Simulation summary

Task: estimate the optB88-vdW result for AuF (Fm-3m).
Answer: near-Fermi-level density of states (DOS, window half-width ≈ 0.2 eV) 0.879 states/eV per atom and ⟨vF⟩ 2.425 10⁵ m/s

Task: estimate the PBEsol result for TiHfSr2O6 (Pmm2) (+1.5% (001) biaxial strain).
Answer: strain energy 6.032 meV/atom and mean in-plane stress σ∥ (positive = tensile) 5.169 GPa